Simulation summary

In2Cu5Au (I4/mmm); r²SCAN+SOC; density of states N(E) averaged over approximately EF ± 0.2 eV: 0.273 states/eV per atom
VPt (P4/mmm); MEAM (force field) (remark: without LO-TO splitting); highest Γ-point phonon frequency: 408 cm^-1
MoP2 (Cmc21), uniaxial strain ε = -1.5% along [100]; HSE06 (remark: without LO-TO splitting); highest Γ-point phonon frequency: 558 cm^-1
PbSn8Si (I-4); PET-OMAD-S (machine-learned potential) (remark: without LO-TO splitting); highest Γ-point phonon frequency: 303 cm^-1
In2Li2TeSe3 (C2); HSE06; minimum optical phonon frequency ω_min at the Γ point (imaginary modes negative): 60.06 cm^-1
CdAu2SiSeTe3 (Cm), lattice fixed to that of Ag2CdSiSeTe3; PBEsol (remark: doubtful: the gap is so narrow that the bands may be crossed or inverted); calculated E_gap: 0.1 eV
Fr4ClBr3 (Pm-3m); DD-r²SCANH; calculated min. direct gap: 6.953 eV
Al5As3Se3 (Pmm2); PBEsol (remark: doubtful); static k value: 10
Co6ZnGaSi4 (P6/mmm); PBEsol; volume per atom: 13 Å³/atom
Mg4SSe2Te (P-4m2); LDA; ⟨ε∞⟩: 4.931; n∞ (orientational average): 2.220; extraordinary minus ordinary refractive index: 0.000
ScLuB2O6 (R-3), uniaxial strain ε = -1% along [0001]; r²SCAN; E(ε) − E(0): 0.468 meV per atom; uniaxial stress σ (positive in tension): -1.410 GPa
Al2Ga3N4P (Cm); PET-OMat-S (machine-learned potential); Debye temperature from elastic wave velocities: 600.6 K
orthorhombic CaF2; r²SCAN; bulk modulus: 88 GPa; vs expt.: bulk modulus 74.5 GPa (PbCl2 type)
Zn2PtRhTi2 (P-6m2); rev-vdW-DF2; heat of formation: -0.6 eV/atom
Ag2BaTe2 (P-3m1); MS2; conduction-band effective mass: 0.12 m0
NbTaWMo (Pmmm); PET-MAD-S 1.6 (machine-learned potential); minimum optical phonon frequency ω_min at the Γ point (imaginary modes negative): 124.5 cm^-1
CuNa5SbAs (R3m); r²SCAN; minimum optical phonon frequency ω_min at the Γ point (imaginary modes negative): 46.13 cm^-1
Cs2MgI2Cl2 (I4/mmm), -2.25% uniaxial strain along [100], other dimensions held; r²SCAN+D3(BJ)-ATM; minimum optical phonon frequency ω_min at the Γ point (imaginary modes negative): 37.48 cm^-1; ⟨ε∞⟩: 3.078; n∞ (orientational average): 1.754
HfZrPtS6 (P3m1); PET-OMAD-S+D3(BJ) (machine-learned potential); bulk modulus: 57 GPa
ZrSi2-type HfSi2, P = 16 GPa; HSE12; minimum optical phonon frequency ω_min at the Γ point (imaginary modes negative): 138.5 cm^-1
NbGaO4 (I-4), under uniaxial strain of +2% in the [110] direction, other dimensions fixed; r²SCAN (remark: without LO-TO splitting); highest Γ-point phonon frequency: 1001 cm^-1
Ti6BP2 (P-62m); OFR2; heat of formation: -1.0 eV/atom
Ga6NP5 (Pmm2); B3PW91; calculated min. direct gap: 1.466 eV
GaLi2BTe4 (I-4); MACE-MPA-0 (machine-learned potential); second-order elastic constant C44: 17.73 GPa; polycrystalline Poisson's ratio ν (Hill average): 0.313; polycrystalline longitudinal sound velocity: 3.144 km/s; transverse sound velocity vt of the polycrystalline aggregate: 1.641 km/s; Debye temperature from elastic wave velocities: 181.6 K
RhTa5 (P4/mmm), +2% biaxial strain parallel to (001), zero out-of-plane strain; r²SCAN; minimum optical phonon frequency ω_min at the Γ point (imaginary modes negative): 65.77 cm^-1
NiCo4 (Immm), ε_biax = +2.4% in the (100) plane; r²SCAN; minimum optical phonon frequency ω_min at the Γ point (imaginary modes negative): 109.0 cm^-1
NaTiFeBiO6 (R3); PBEsol; density of states N(E) averaged over approximately EF ± 0.4 eV: 0.298 states/eV per atom; electron spin polarization in an energy window around EF: -95.27 %; highest spin moment of any atom: 1.563 Bohr magnetons
SnAu (I4/mmm); r²SCAN; density of states N(E) averaged over approximately EF ± 0.4 eV: 0.445 states/eV per atom
Cs2S2O5 (P1); SevenNet-l3i5 (machine-learned potential); Debye temperature from elastic wave velocities: 137.4 K
Cu6ZnMg2Ba3 (C2/m); HSE06; calculated E_gap: 0.0 eV
GaZn2NaO4 (I-42m); MACE-MPA-0 (machine-learned potential); second-order elastic constant C44: 57.08 GPa; highest Gamma-point phonon wavenumber of the calculated cell: 597.6 cm^-1; polycrystalline Poisson's ratio ν (Hill average): 0.350; polycrystalline longitudinal sound velocity: 5.631 km/s; transverse sound velocity vt of the polycrystalline aggregate: 2.704 km/s; Debye temperature from elastic wave velocities: 386.2 K
Zr4Ta4AgAu3 (I4mm); MACE-MPA-0 (machine-learned potential); minimum optical phonon frequency ω_min at the Γ point (imaginary modes negative): 45.59 cm^-1